With ωB97X-D3(BJ), we obtain for the transition state (TS) of the gas-phase silylation Mo(N(CH3)2)4 + SiH2Cl2 → Mo(N(CH3)2)3(SiHCl2) + HN(CH3)2 (singlet path, step 1 of 2) a Mo–N distance (bond broken in the reaction) of 2.05 Å, a MBO(Mo–N) for the bond broken during the reaction of 0.64, a H–Si distance (bond broken in the reaction) of 1.92 Å, a MBO(H–Si) for the bond broken during the reaction of 0.75, a distance between the Mo and Si atoms that become bonded in the reaction of 4.40 Å and a Mayer bond order of the new Mo–Si bond made by the reaction of 0.03.